| Formula | Space group | Theory | Remark | Top optical phonon [cm⁻¹] |
|---|---|---|---|---|
| Zn5S4Se | R3m | PET-OMat-S (machine-learned potential) | without LO-TO splitting | 325 |
| FeCo2Ni2 | C2/m | MEAM (force field) | without LO-TO splitting | 316 |
| TiSiO4 | Cmmm | rigid-ion Morse (force field) | without LO-TO splitting | 953 |
| MgCd2ZnS4 | P3m1 | PBEsol | without LO-TO splitting | 367 |
| TaNbCS | Imm2 | PBEsol | without LO-TO splitting | 569 |
| Zr2NbC2N | P-3m1 | PBEsol | without LO-TO splitting | 614 |
| In3Ga2P3As2 | Imm2 | PBEsol | without LO-TO splitting | 338 |
| GeBiSbTe4 | R3m | LDA | without LO-TO splitting | 173 |
| GdAgS2 | R3m | MACE-MPA-0 (machine-learned potential) | without LO-TO splitting | 276 |
| Au2Ge2Te5 | P-3m1 | PET-OMAD-S (machine-learned potential) | without LO-TO splitting | 155 |
| WMoSi4 | Imma | PBEsol | without LO-TO splitting | 443 |
| Ga4AlAs5 | I-4 | PBEsol | without LO-TO splitting | 345 |
| PtPdSi2 | Pmc21 | MACE-MPA-0 (machine-learned potential) | without LO-TO splitting | 348 |
| TaMoN2 | P-3m1 | PBEsol | without LO-TO splitting | 605 |
| FeCoNi | I4mm | SevenNet-0 (machine-learned potential) | doubtful: it relaxed to a cell whose proportions differ from the given one's by over 8%; without LO-TO splitting | 239 |
| BPC2 | P2221 | PBEsol | without LO-TO splitting | 1017 |